DFT results

Ca4Au5Si2 (P2/m)
functional: r²SCAN
atomic volume: 22 Å3/atom

Y2Pt3InGa4 (P-4m2)
functional: r²SCAN
atomic volume: 19 Å3/atom

CoMnTe$_6$ (R$\bar{3}$, rhombohedral)
functional: r²SCAN
atomic volume: 26 Å3/atom

AmZn$_3$As$_3$ (P6$_3$/mmc, hexagonal)
functional: r²SCAN
atomic volume: 22 Å3/atom

NbRuPt (Cmcm)
functional: r²SCAN
atomic volume: 16 Å3/atom

RbKFe$_2$I$_8$ (C2/m, monoclinic)
functional: r2SCAN+U+rVV10
atomic volume: 44 Å3/atom

Nb$_2$MnB$_2$ (Immm, orthorhombic)
functional: r²SCAN
atomic volume: 12 Å3/atom

Pa(SO4)2Br (P-3m1)
functional: r²SCAN
atomic volume: 15 Å3/atom